1. C₈H₈Br₄ [P2₁/c, monoclinic]: rVV10 lowest q = 0 optical phonon frequency ν_opt (minus sign if imaginary) 28.67 cm^-1
2. ZnPb₂S₂Se [C2, monoclinic]: PET-OMAD-S (machine-learned potential) formation energy from the elements -0.5 eV per atom
3. Pd₅P [Cmme, orthorhombic]: HSE06 hybrid DFT (remark: doubtful: it includes the strain energy of another functional's geometry) formation energy from the elements -0.2 eV per atom
4. Nb2GeAs3 [P-4m2]: PET-MAD-S 1.6 (machine-learned potential) bulk modulus K 112 GPa
5. IrSnSe₄ [P2/m, monoclinic]: rVV10 formation energy from the elements -0.3 eV per atom
6. chalcopyrite copper indium selenide [I4̄2d, tetragonal]: HSE06 hybrid DFT theoretical energy gap 0.8 eV; vs experimental value: band gap = 1.04 eV (chalcopyrite)
7. neon [Fm3̄m, cubic], under 4.5 GPa pressure: HSE06+D3 (remark: doubtful: two programs disagree under rVV10) cell volume per atom 13 A^3/atom
8. TiAu₈ [I4/mmm, tetragonal]: MACE-MPA-0 (machine-learned potential) (remark: without LO-TO splitting) highest-frequency Γ mode without LO–TO splitting 171 cm^-1